Computed values

Compound; Space group; System; Functional; Remark; Result
free-standing HfO2 slab (parent phase: polar orthorhombic Pca21, orientation: (111), cation layers: 6); -; polar axis c, with 1 × (OH⁻ added on the positive face and H⁺ added on the negative face), doped with 1 Si for Hf per 45 Å² cell, dopants in the outermost cation layer at the polarization's positive face; r²SCAN+rVV10; not checked against measurements; silicon doping energy ΔE for film + SiO2 (α-cristobalite) → doped film + HfO2 (monoclinic) 0.816 eV per Si
fluorinated (0001)-oriented alpha-phase Al2O3, fluorine areal density 10.2×10¹⁴ cm⁻²; -; reaction Al(acac)* + F* + Sn(acac)2(g) → Al(acac)2* + SnF(acac)(g) at a top Al atom (originally bonded to 3 F and 3 O), rebuilt surface geometry, in-plane cell area 1.37 nm²; r²SCAN+rVV10; "not checked against measurements; crowded by its periodic images; the surface has many rebuilt forms, and lower ones may exist"; ligand-uptake reaction energy -0.70 eV
β-Ga2O3; -; C_O–Fe_Ga, charge +3, spin 2, on the Ga site with 6 O at a mean 2.00 Å and the O site with 3 Ga at a mean 1.87 Å, about Cs symmetry, nucleus: O with 3 Ga at 1.87 to 2.09 Å and 1 Fe at 2.15 Å, 2.15 Å from the atom with the most spin; r²SCAN on HSE06 geometries; -; "e²qQ/h for ¹⁷O 3.23 MHz; Voronoi spin population of the atom 0.067 electrons"
amorphous In-Ga oxide (In:Ga = 2:1); -; "Ga atom (bonded to 5 O; 3.36 Å from the defect) at an O vacancy (charge 0; the missing O was bonded to 2 In and 2 Ga; nearest metals Ga at 1.6 Å, In at 2.1 Å, Ga at 2.2 Å, In at 2.4 Å and Ga at 3.4 Å)"; HSE06 on r²SCAN geometries; "such values missed their lab check; a learned potential made the glass; the structure isn't a minimum in HSE06"; ⁷¹Ga quadrupole coupling constant (C_Q) 7.7 MHz
gaseous SiCl3(OtBu); -; name: (tert-butoxy)trichlorosilane; binary-encounter-Bethe (BEB) theory on G0W0 levels//ωB97X-D3(BJ); not checked against measurements; "total electron-impact ionization cross section Q_ion(100 eV) 24.5 Å²; total electron-impact ionization cross section Q_ion(200 eV) 19.3 Å²; total electron-impact ionization cross section Q_ion(500 eV) 11.2 Å²; total electron-impact ionization cross section Q_ion(1000 eV) 6.77 Å²"
monoclinic ZrO2; P21/c; Ge_Zr–O_i, defect charge +1, C1 point symmetry; r²SCAN; -; "bond length r(O–O) in the defect center 1.340 Å; net spin magnetic moment 1 Bohr magnetons"
interstitial H in amorphous In2O3 (in cells of 150 atoms); -; model 4 (150 atoms/cell); HSE; "a learned potential made the glass; the activation energy is too high, to judge by measurements on In-Ga-Zn oxides"; percolation threshold energy for long-range hopping above the most stable site, charge state +1 1.35 eV
bcc W Σ13(510)[001] symmetric tilt GB with C solute; -; number of solute atoms per unit GB area = 1.3 nm⁻²; r²SCAN; this method missed its lab check; most negative segregation energy among the sites, from the most stable site in bulk W (negative = attractive) -3.12 eV
[ReO3(H2PO4)(H2O)2] in water; -; "distorted octahedral, singlet, ligand bound by 1 phosphoryl O, protonated at phosphoryl O ×2; ligand, in any protonation state: phosphate"; ωB97M-V/SMD//B3LYP-D4 with no outer waters; -; "IAO-derived charge on the rhenium atom 2.19 e; IAO fragment charge of the H2PO4 ligand -0.54 e; mean IAO charge per oxido ligand -0.63 e; mean IAO charge of the aqua ligands 0.12 e; q_IAO(most positive H) 0.448 e"
thermal atomic layer deposition of Rh on Rh(100) using [RhCl(CO)2]2 and O2; -; doses: 10 Pa for 2 s then 100 Pa for 10 s, with 5 s purges; a mean-field microkinetic model on RPBE//rev-vdW-DF2 (worse than guessing on published processes); "this model missed its lab check; the model has no sink for the precursor's carbon, so any that stays limits growth; saturation is unsure, as dense layers rebuild the surface; no growth of Rh, with solid RhO2 favoured; that may be false, as this functional puts deposition too far uphill"; net number of Rh atoms deposited per unit area per cycle at 100 °C 0.00 atoms/nm²
AgCl(100); -; reaction Ag* + Cl* + HBr(g) → AgBr* + HCl(g) at a top Ag atom (originally bonded to 4 Cl), 1.81 nm² cell; RPBE//r²SCAN+rVV10; "not checked against measurements; the whole slab distorted, so it may not be the real surface"; ligand-uptake reaction energy -0.13 eV
OH/H-terminated Ge(100)-(2×1) (one of each per dimer, all OH on one side of the row); -; etch step (*Ge)2(*GeH)Ge(OH) + H2O(g) + H2O(g) → (*Ge)2Ge(OH)2 + *GeH2 + H2O(g) (H2O breaking the Ge-Ge dimer bond, with a second H2O as the proton's relay), reacting Ge with initial Ge–O 1.80 Å and Ge–Ge 2.44, 2.45, 2.51 Å, 2.51 Å bond cleaved, 1.28 nm² supercell; HSE06-D3(BJ)//r²SCAN+rVV10 with a ωB97M-V cluster correction; "r2SCAN+rVV10 missed its lab check on barriers; a higher saddle may lie on the way; the saddle covers only part of the step"; "E_act (adsorbed reactants → TS) 1.54 eV; barrier height relative to the separated reactants 0.23 eV; reverse barrier height measured from the adsorbed product state 0.95 eV"